First-principles data

[harmonic transition-state theory on RPBE//rev-vdW-DF2] dissociation of CH3CCHCCH2* into CH2CCHCCH2* and H* on the Al-terminated RuAl(100) surface precovered with 7.4 Al atoms/nm², 1.07 nm² surface supercell: log10(k_1/s⁻¹), forward step, T = 200 °C = -2.5, log10(k_1/s⁻¹), forward step, T = 300 °C = 0.1, log10(k_1/s⁻¹), forward step, T = 400 °C = 1.9, log10 of the reverse reaction rate per site in s⁻¹ at unit coverages and 300 °C = 2.7
[harmonic transition-state theory on RPBE//rev-vdW-DF2] reaction TaCp2* → Ta(Cp)* + (Cp)* on N-terminated ε-TaN(10-11) (remark: only an estimate, as no saddle converged): log10(k_1/s⁻¹), forward step, T = 200 °C = 2.2, log10(k_1/s⁻¹), forward step, T = 300 °C = 4.1, log10(k_1/s⁻¹), forward step, T = 400 °C = 5.5, log10 of the reverse reaction rate per site in s⁻¹ at unit coverages and 300 °C = 0.2
[harmonic transition-state theory on optB88-vdW//rev-vdW-DF2] SiH2Br2* → SiHBr2* + H* on the Mo/Si-terminated (110) surface of tetragonal MoSi2 (remark: the same calculation in rev-vdW-DF2 missed its lab check on barriers; it probably has a faster way to split; no saddle was found on the path): log10(k_1/s⁻¹), forward step, T = 200 °C = 13.0, log10(k_1/s⁻¹), forward step, T = 300 °C = 13.1, log10(k_1/s⁻¹), forward step, T = 400 °C = 13.1, log10 of the reverse reaction rate per site in s⁻¹ at unit coverages and 300 °C = 11.8, log10 of the reaction probability per incident gas molecule at 300 °C = 0.0
[harmonic transition-state theory on optB88-vdW//rev-vdW-DF2] the reaction Si3H8* → SiH3SiHSiH3* + H* on Si-terminated Mo3Si(110) precovered with 7.4 Br per nm², 1.35 nm² cell (remark: the same calculation in rev-vdW-DF2 missed its lab check on clean surfaces' barriers; it may split as it lands; the saddle has no imaginary mode on a rigid slab): log10(k_1/s⁻¹), forward step, T = 200 °C = -3.4, log10(k_1/s⁻¹), forward step, T = 300 °C = -1.1, log10(k_1/s⁻¹), forward step, T = 400 °C = 0.5
[harmonic transition-state theory on optB88-vdW//rev-vdW-DF2] elementary step CH3OH* → CH3O* + H* on the Ru(10-15) surface precovered by 1.2 chd nm⁻², 1.69 nm² cell, chd: 1,3-cyclohexadiene (remark: the same calculation in rev-vdW-DF2 missed its lab check on clean surfaces' barriers): log10(k_1/s⁻¹), forward step, T = 200 °C = 8.7, log10(k_1/s⁻¹), forward step, T = 300 °C = 9.4, log10(k_1/s⁻¹), forward step, T = 400 °C = 10.0, log10 of the reverse reaction rate per site in s⁻¹ at unit coverages and 300 °C = 1.0
[harmonic transition-state theory on rev-vdW-DF2] the reaction Al(acac)(CH3)2* → Al(acac)(CH3)* + CH3* on Al-terminated Ni2Al3(10-11), acac: acetylacetonate (remark: this method missed its lab check on barriers): log10(k_1/s⁻¹), forward step, T = 200 °C = 7.9, log10(k_1/s⁻¹), forward step, T = 300 °C = 8.6, log10(k_1/s⁻¹), forward step, T = 400 °C = 9.1, log10 of the reverse reaction rate per site in s⁻¹ at unit coverages and 300 °C = 5.2, log10 of the reaction probability per incident gas molecule at 300 °C = 0.0
[harmonic transition-state theory on r²SCAN+rVV10//rev-vdW-DF2] OC(O)CC(O)O(ads) → CC(O)O(ads) + CO2(ads) on Pt(111) (remark: the same calculation in rev-vdW-DF2 missed its lab check on barriers): log10(k_1/s⁻¹), forward step, T = 200 °C = 5.9, log10(k_1/s⁻¹), forward step, T = 300 °C = 7.3, log10(k_1/s⁻¹), forward step, T = 400 °C = 8.3, log10 of the reverse reaction rate per site in s⁻¹ at unit coverages and 300 °C = -3.2
[harmonic transition-state theory on RPBE//rev-vdW-DF2] reaction Si2Cl6* → 2 SiCl3* on Si-terminated CoSi2(111) precovered with 3.4 acac per nm², 1.49 nm² cell, acac: acetylacetonate (remark: the surface itself rearranges; the layer rearranges into a lower form than its reference; the layer has a lower arrangement that the search missed; counts from the reactant's rearranged layer; the top may be too high, as its layer is in a higher form than the reactant's; the barrier may be too low, as DFT didn't follow the whole path; may be too fast, as any rise to the separated fragments isn't counted; the reactant is unbound in this method, so this means little): log10(k_1/s⁻¹), forward step, T = 200 °C = -4.2, log10(k_1/s⁻¹), forward step, T = 300 °C = -1.0, log10(k_1/s⁻¹), forward step, T = 400 °C = 1.2
[harmonic transition-state theory on rev-vdW-DF2] the reaction RuCl2(CO)3* → RuCl(CO)3* + Cl* on Ru/Si-terminated CsCl-type RuSi(110) precovered with 14.4 Si per nm², 0.97 nm² cell (remark: this method missed its lab check on clean surfaces' barriers; the surface itself rearranges; may be too fast, as any rise to the separated fragments isn't counted): log10(k_1/s⁻¹), forward step, T = 200 °C = 6.7, log10(k_1/s⁻¹), forward step, T = 300 °C = 7.8, log10(k_1/s⁻¹), forward step, T = 400 °C = 8.5, log10 of the reaction probability per incident gas molecule at 300 °C = 0.0
[harmonic transition-state theory on RPBE//rev-vdW-DF2] surface reaction AlH(CH3)2* → Al(CH3)2* + H* over NiAl(110) (Al/Ni termination) at an iPr-amd coverage of 1.2 per nm², 1.64 nm² cell, iPr-amd: N,N'-diisopropylacetamidinate: log10(k_1/s⁻¹), forward step, T = 200 °C = 12.4, log10(k_1/s⁻¹), forward step, T = 300 °C = 12.5, log10(k_1/s⁻¹), forward step, T = 400 °C = 12.6, log10 of the reverse reaction rate per site in s⁻¹ at unit coverages and 300 °C = 11.3, common logarithm of the reaction probability per surface collision from the gas phase at 300 °C, layer blocking not included = -0.4
[harmonic transition-state theory on optB88-vdW//rev-vdW-DF2] reaction Ir(MeCp)(chd)* → Ir(cyclo[CH2CHCHCHCHCH])(MeCp)* + H* on Ir(211) precovered with 7.7 O per nm², 1.82 nm² cell, chd: 1,3-cyclohexadiene (remark: the same calculation in rev-vdW-DF2 missed its lab check on clean surfaces' barriers; an adsorbate's ring lies on the surface, and has nearly left its metal; an adsorbed state may be short-lived; the barrier may be far too high, as the path may not begin at the reactant's lowest pose; may be too fast, as any rise to the separated fragments isn't counted): log10(k_1/s⁻¹), forward step, T = 200 °C = -0.8, log10(k_1/s⁻¹), forward step, T = 300 °C = 1.4, log10(k_1/s⁻¹), forward step, T = 400 °C = 2.9
[harmonic transition-state theory on r²SCAN+rVV10//rev-vdW-DF2] reaction NiCp2* → Ni(cyclo[CCHCHCHCH])(Cp)* + H* on Ni/Si-terminated NiSi(111) precovered with 7.8 Ni per nm², 1.54 nm² surface supercell (remark: the same calculation in rev-vdW-DF2 missed its lab check on clean surfaces' barriers; an adsorbate's ring lies on the surface, and has nearly left its metal; the barrier may be far too high, as the path may not begin at the reactant's lowest pose; may be too fast, as any rise to the separated fragments isn't counted): log10(k_1/s⁻¹), forward step, T = 200 °C = 0.1, log10(k_1/s⁻¹), forward step, T = 300 °C = 2.5, log10(k_1/s⁻¹), forward step, T = 400 °C = 4.2
[harmonic transition-state theory on rev-vdW-DF2] Al(CH3O)(CH3)* → Al(CH3)* + CH3O* on D0₂₃ ZrAl3(110) (Al-terminated) (remark: this method missed its lab check on barriers): log10(k_1/s⁻¹), forward step, T = 200 °C = 6.0, log10(k_1/s⁻¹), forward step, T = 300 °C = 7.1, log10(k_1/s⁻¹), forward step, T = 400 °C = 7.8, log10 of the reverse reaction rate per site in s⁻¹ at unit coverages and 300 °C = 8.2
[harmonic transition-state theory on r²SCAN+rVV10//rev-vdW-DF2] reaction Hf(CpH)(NH2)* → Hf(CpH)* + NH2* on Hf/N-terminated HfN(100) (remark: the same calculation in rev-vdW-DF2 missed its lab check on barriers): log10(k_1/s⁻¹), forward step, T = 200 °C = -1.1, log10(k_1/s⁻¹), forward step, T = 300 °C = 1.4, log10(k_1/s⁻¹), forward step, T = 400 °C = 3.1, log10 of the reverse reaction rate per site in s⁻¹ at unit coverages and 300 °C = 11.0
[harmonic transition-state theory on r²SCAN+rVV10//rev-vdW-DF2] reaction Mo(CH2CHCH2)Cp(CO)2* → Mo(CH2CCH2)Cp(CO)2* + H* on Mo(321) precovered with 6.6 CO per nm², 1.67 nm² surface supercell (remark: the same calculation in rev-vdW-DF2 missed its lab check on clean surfaces' barriers; an adsorbate's ring lies on the surface, and has nearly left its metal; the barrier may be far too high, as the path may not begin at the reactant's lowest pose; may be too fast, as any rise to the separated fragments isn't counted): log10(k_1/s⁻¹), forward step, T = 200 °C = 8.6, log10(k_1/s⁻¹), forward step, T = 300 °C = 9.4, log10(k_1/s⁻¹), forward step, T = 400 °C = 9.9
[harmonic transition-state theory on RPBE//rev-vdW-DF2] the reaction Cu(hfac)(cod)* → Cu(cyclo[CH2CH2CHCHCH2CHCHCH])(hfac)* + H* on Al-terminated θ-CuAl2(001) precovered with 15.9 Al per nm², 1.83 nm² cell, cod: 1,5-cyclooctadiene, hfac: hexafluoroacetylacetonate (remark: the surface itself rearranges; may be too fast, as any rise to the separated fragments isn't counted): log10(k_1/s⁻¹), forward step, T = 200 °C = -4.3, log10(k_1/s⁻¹), forward step, T = 300 °C = -1.3, log10(k_1/s⁻¹), forward step, T = 400 °C = 0.9
[harmonic transition-state theory on rev-vdW-DF2] reaction Ir(CH2CHCH2)* → Ir(CH2CHCH)* + H* on Si-terminated IrSi(011) (axes b < a < c) precovered with 15.3 Si per nm², 1.57 nm² surface supercell (remark: this method missed its lab check on clean surfaces' barriers; the surface itself rearranges; an adsorbed state may be short-lived; the layer is metastable): log10(k_1/s⁻¹), forward step, T = 200 °C = -10.6, log10(k_1/s⁻¹), forward step, T = 300 °C = -6.5, log10(k_1/s⁻¹), forward step, T = 400 °C = -3.6
[harmonic transition-state theory on rev-vdW-DF2] SiH3CH3* dissociation into CH3* + SiH3* on the silicon-terminated (210) surface of HfSi (b < c < a setting) (remark: this method missed its lab check on barriers): log10(k_1/s⁻¹), forward step, T = 200 °C = 1.0, log10(k_1/s⁻¹), forward step, T = 300 °C = 3.0, log10(k_1/s⁻¹), forward step, T = 400 °C = 4.4, log10 of the reverse reaction rate per site in s⁻¹ at unit coverages and 300 °C = 7.7, log10 of the reaction probability per incident gas molecule at 300 °C = -2.9
[harmonic transition-state theory on optB88-vdW//rev-vdW-DF2] SiH4(ads) → SiH3(ads) + H(ads) on Si-terminated TaSi2(10-12), N(CH3)2-precovered at 3.9 nm⁻², 1.53 nm² surface supercell (remark: the same calculation in rev-vdW-DF2 missed its lab check on clean surfaces' barriers; the layer rearranges into a higher form than its reference, and a lower one may exist): log10(k_1/s⁻¹), forward step, T = 200 °C = 12.8, log10(k_1/s⁻¹), forward step, T = 300 °C = 12.9, log10(k_1/s⁻¹), forward step, T = 400 °C = 13.0, common logarithm of the reaction probability per surface collision from the gas phase at 300 °C, layer blocking not included = -2.8
[harmonic transition-state theory on r²SCAN+rVV10//rev-vdW-DF2] the reaction Rh(C2H4)2(acac)* → Rh(C2H4)(acac)* + C2H4* on Rh(111) precovered with 1.3 acac per nm², 1.57 nm² cell, acac: acetylacetonate (remark: the same calculation in rev-vdW-DF2 missed its lab check on clean surfaces' barriers; DFT didn't follow the whole path; the slab's lower magnetic state isn't used; may be too fast, as any rise to the separated fragments isn't counted): log10(k_1/s⁻¹), forward step, T = 200 °C = 6.5, log10(k_1/s⁻¹), forward step, T = 300 °C = 7.7, log10(k_1/s⁻¹), forward step, T = 400 °C = 8.5, common logarithm of the reaction probability per surface collision from the gas phase at 300 °C, layer blocking not included = 0.0
[harmonic transition-state theory on optB88-vdW//rev-vdW-DF2] SiH3Cl(ads) → SiH2Cl(ads) + H(ads) on C54 TiSi2(111) (Si termination, N(CH3)2 precoverage 3.7 nm⁻²), 1.36 nm² surface supercell (remark: the same calculation in rev-vdW-DF2 missed its lab check on clean surfaces' barriers; an adsorbed state may be short-lived; it may split as it lands; no saddle, as the path falls straight to the products): log10(k_1/s⁻¹), forward step, T = 200 °C = 8.6, log10(k_1/s⁻¹), forward step, T = 300 °C = 8.9, log10(k_1/s⁻¹), forward step, T = 400 °C = 9.1
[harmonic transition-state theory on RPBE//rev-vdW-DF2] Ta(CH3)3Cl2(ads) → Ta(CH3)3Cl(ads) + Cl(ads) on Al-terminated Al3Ta(110), CH3-precovered at 7.2 nm⁻², 1.4 nm² surface supercell (remark: the layer has a lower arrangement that the search missed; only an estimate, as no saddle converged; may be too fast, as any rise to the separated fragments isn't counted; the reactant is unbound in this method, so this means little): log10(k_1/s⁻¹), forward step, T = 200 °C = -17.8, log10(k_1/s⁻¹), forward step, T = 300 °C = -12.6, log10(k_1/s⁻¹), forward step, T = 400 °C = -8.9
[harmonic transition-state theory on RPBE//rev-vdW-DF2] reaction N2* → 2 N* on Si-terminated NbSi2(10-12) precovered with 5.9 N per nm², 1.53 nm² surface supercell (remark: the surface itself rearranges; the layer rearranges into a lower form than its reference; counts from the reactant's rearranged layer; the reactant is unbound in this method, so this means little): log10(k_1/s⁻¹), forward step, T = 200 °C = 4.5, log10(k_1/s⁻¹), forward step, T = 300 °C = 6.1, log10(k_1/s⁻¹), forward step, T = 400 °C = 7.1
[harmonic transition-state theory on RPBE//rev-vdW-DF2] Mo(CH3NCH2)* → Mo* + CH3NCH2* step on silicon-terminated Mo5Si3(110): log10(k_1/s⁻¹), forward step, T = 200 °C = -2.9, log10(k_1/s⁻¹), forward step, T = 300 °C = -0.1, log10(k_1/s⁻¹), forward step, T = 400 °C = 1.9, log10 of the reverse reaction rate per site in s⁻¹ at unit coverages and 300 °C = 0.7